Calculated properties

Within r2SCAN+rVV10, the reaction GaCl3(g) → GaCl2* + Cl* (dissociative adsorption; GaCl2 goes to the Sb atom and Cl to the Al atom) at two bonded surface atoms (bare Al and bare Sb) on clean AlSb(110) surface (A = 1.61 nm² per surface cell) (remark: the saddle may be that of another motion) is found to have a transition-state interatomic distance of the Ga–Sb bond made in the reaction of 2.56 angstrom, a transition-state interatomic distance of the Cl–Al bond made in the reaction of 2.14 angstrom, a TS bond length of the Ga–Cl bond that is cleaved of 4.03 angstrom and a minimum possible magnitude of the imaginary frequency at the saddle point of 25 cm^-1.